Q: What does r²SCAN give for Co1 Ho1 Sb1 (F-43m, #216)?
A: The formation energy from the elements is -0.62 eV atom⁻¹.

Task: estimate the r²SCAN result for Ba1 O3 Se1 (R3m, #160).
Answer: formation energy from the elements -1.98 eV atom⁻¹
In experiments on Ba1 O3 Se1 (P21/m), the formation enthalpy is -1040.6 kJ/mol (single crystal, 298 K).

Task: estimate the HSE06+D3 result for Se7 W2 (P3, #143).
Answer: formation energy from the elements -0.34 eV atom⁻¹

Task: estimate the r2SCAN+rVV10 result for O5 V2 (C2/m, #12).
Answer: formation energy from the elements -2.49 eV atom⁻¹
Experiment gives O5 V2 (Pmmn) a formation enthalpy of -1558 kJ/mol (298 K).

Q: What does r²SCAN give for Ti2BeB3 (Imm2)?
A: The formation energy from the elements is -0.85 eV atom⁻¹.

Task: estimate the r²SCAN result for Cr3 K1 Te3 (P6_3/m, #176).
Answer: formation energy from the elements -0.56 eV atom⁻¹

Q: What does r2SCAN+U give for CsCrVO3F3 (Pnma)?
A: The formation energy from the elements is -2.76 eV atom⁻¹.

Task: estimate the r²SCAN result for orthorhombic perovskite RbNbO3.
Answer: formation energy from the elements -2.71 eV atom⁻¹

Task: estimate the r²SCAN result for Ag1 F1 Sr1 Te1 (P4/nmm, #129).
Answer: formation energy from the elements -2.15 eV atom⁻¹

Task: estimate the r²SCAN result for Os2 Ru1 Ti3 (P-3m1, #164).
Answer: formation energy from the elements -0.82 eV atom⁻¹

Task: estimate the r²SCAN result for Ba2Sr4Ge3N4 (Ccce).
Answer: formation energy from the elements -0.72 eV atom⁻¹

Task: estimate the r2SCAN+rVV10 result for As1 Te1 Y2 (R-3m, #166).
Answer: formation energy from the elements -1.77 eV atom⁻¹